crystal, symmetry, functional, result
C₆H₆CdN₁₀O₂S, P1̄, r2SCAN+rVV10, "Cd 4d electron count per atom (filled states) 10; cadmium 4d band centre (filled states only, valence band top at zero) -6.77 eV; C 2p electron count per atom (filled states) 2.7; carbon 2p band centre (filled states only, valence band top at zero) -5.60 eV; O 2p electron count per atom (filled states) 4.7; oxygen 2p band centre (filled states only, valence band top at zero) -5.00 eV"
Fe2SbS3, Pm, r2SCAN, S 3p electron count per atom (filled states) 4.5; occupied S 3p band centre relative to EF -4.39 eV